Calculated properties

## AgYCs2F6 (Fm-3m), (1 1 0) surface plane, t_film = 13.3 Å
DFT-PBE results
surface energy: 0.23 J/m2

## GaAl (Pm)
DFT-PBEsol results
lattice constant a: 4.955 Å
lattice constant b: 2.882 Å
lattice constant c: 9.592 Å
density: 4.797 g/cm³
mean distance to the nearest neighbour: 2.836 Å
β of the conventional cell: 102.2 °

## ordered Ge1.5Si1.5N4 (Imm2)
PET-OMat-S (machine-learned potential) results
volume: 9.3 Å³/atom

## FeAlP2S6, ultrathin sheet
RPBE results
remark: doubtful: it includes the strain energy of another functional's geometry
formation energy: -0.32 eV/atom

## FeCo (Pm-3m), (1 1 0) surface plane, t_film = 9.9 Å
DFT-PBEsol results
surface energy: 2.61 J/m2

## SnHfS4 (P2/m)
rVV10 results
volume: 23.4 Å³/atom

## NiPdSi2 (P2_1/m), (0 1 0) surface plane, t_film = 6.8 Å
MACE-MPA-0 (machine-learned potential) results
surface energy: 1.56 J/m2

## SnTiS2Se2 (Pm), ultrathin sheet, 4L
PBE+D3(BJ) results
remark: doubtful
cleavage energy: 0.37 J/m2

## c-Na3SbS4, (0 0 1) surface plane, t_film = 17.8 Å
SevenNet-l3i5+D3(BJ) (machine-learned potential) results
surface energy: 0.42 J/m2

## ordered PbS0.5Se0.5 (P4mm)
DFT-PBE results
volume: 28.8 Å³/atom

## ordered AlP0.5As0.5 (R-3m), neutral Al vacancy defect (v_Al), calculated in a cell of 52 atoms
DFT (LDA) results
density of states within about 0.4 eV of the Fermi level: 0.368 states/eV per atom

## FeCl2 (R-3m), ultrathin sheet, 3L
rev-vdW-DF2 results
cleavage energy: 0.24 J/m2